Simulation summary

C on Si's site near the interface of nitrided SiO2 on 4H-SiC(11-20), 2.3 Å into the 4H-SiC from interface 1 by r²SCAN (remark: one site in one model; one charge is only metastable; the same calculation in HSE06 missed its lab check) → transition level above valence band of 4H-SiC (+1/0) -0.49 eV, transition level above valence band of 4H-SiC (0/-1) 2.80 eV, transition level above valence band of 4H-SiC (0/-2) 2.90 eV, transition level above valence band of 4H-SiC (-1/-2) 3.00 eV
near-interfacial C_i defect in the Al$_{2}$O$_{3}$-on-4H-SiC(0001) structure, interface 2, Al$_{2}$O$_{3}$ against the C face ((000$\bar{1}$)) of 4H-SiC, 5.4 Å into the 4H-SiC, bonded to 1 C and 2 Si when charged +2, to 4 Si when charged -2 by HSE06 (remark: one site in one model; its depth differs with its charge; this method missed its lab check) → transition level above valence band of 4H-SiC (+2/+1) 0.84 eV, transition level below conduction band of 4H-SiC (+2/+1) 2.30 eV, transition level above valence band of amorphous Al2O3 (+2/+1) 3.40 eV, transition level below conduction band of amorphous Al2O3 (+2/+1) 2.04 eV, transition level above valence band of 4H-SiC (0/-1) 2.62 eV, transition level below conduction band of 4H-SiC (0/-1) 0.52 eV